First-principles data

Zr2Mo2C3 in R-3m / r²SCAN / bulk modulus 251 GPa
Y2Hf2N3 in C2/m / r²SCAN / volume 15.1 A^3/atom
Co3Si in P63/mmc / r²SCAN / bulk modulus 216 GPa
Ca5Y3Se8(01-12) slab in R-3m / r2SCAN+rVV10 / γ_surf 0.64 J/m²
YFe3 in R-3m / r²SCAN / bulk modulus 109 GPa
ZnGaAlS4 in I-4 / r²SCAN / bulk modulus 51 GPa
ZnGa2SiP4 in I-42m / r²SCAN / bulk modulus 91 GPa
AgVCl5 in P-1 / r²SCAN / ΔHf -1.18 eV/atom